silicon vacancy on the silicon-terminated (101) face of MoSi2 (C11b), non-reconstructed surface, lowest-γ termination | r²SCAN (remark: not checked against measurements; this ideal face wouldn't be stable in equilibrium) | attempt frequency ν0 (Vineyard) across [010] 32 THz | imaginary frequency of the transition state across [010] (absolute value) 2.4 THz